At the SOGGA level, Co3Cu3S8 (R-3m) shows a DOS within ~0.4 eV of EF of 0.613 states/eV per atom.
At the r2SCAN+D3(BJ) level, Zn-site Cd (Cd_Zn) (site 3 of 5) in InZn7Ca2 (C222, no. 21) (1 in 21) shows a DOS within ~0.4 eV of EF of 0.395 states/eV per atom.
At the HSE level, RhY6Te2 (P31m, no. 157) shows a DOS within ~0.4 eV of EF of 0.785 states/eV per atom.
At the r²SCAN level, Cu3Ag7 (R-3m, no. 166) shows a DOS within ~0.4 eV of EF of 0.274 states/eV per atom.
According to HSE12, the neutral Ba self-interstitial (Ba_i) in AgRh3Ba8 (R-3m, no. 166) (24-atom cell) has a DOS within ~0.4 eV of EF of 0.530 states/eV per atom.
According to HSE, S-site C (C_S) in B1 scandium monosulphide (1 in 16) has a DOS within ~0.4 eV of EF of 0.438 states/eV per atom.
According to GGA-PBEsol, Cu3SiTe4 (I-42m, no. 121) has a DOS within ~0.4 eV of EF of 0.419 states/eV per atom.
At the LDA level, In6Pt (P4/mmm, no. 123) shows a DOS within ~0.4 eV of EF of 0.452 states/eV per atom.
According to vdW-DF2, the neutral Y self-interstitial (Y_i) in Al2GaY (P4/mmm, no. 123) (32-atom cell) has a DOS within ~0.4 eV of EF of 0.428 states/eV per atom.
At the r2SCAN+rVV10 level, Ga2Al2CoRuSc3 (Pm, no. 6) shows a DOS within ~0.4 eV of EF of 0.519 states/eV per atom.
At the HSE06+D3(BJ) level, 1T-tantalum(IV) sulfide (remark: doubtful: the cell's symmetry or starting geometry may have kept it from a lower structure) shows a DOS within ~0.4 eV of EF of 0.362 states/eV per atom.
At the r²SCAN level, Ga-site Sn (Sn_Ga) in GaNi9Sr2 (Cmmm, no. 65) (1 in 4) shows a DOS within ~0.4 eV of EF of 0.970 states/eV per atom, an electron spin polarization in an energy window around EF of -50.84 %, a total spin magnetic moment of the cell of 11.83 μ_B and a maximum atom-resolved spin moment of 0.619 μ_B.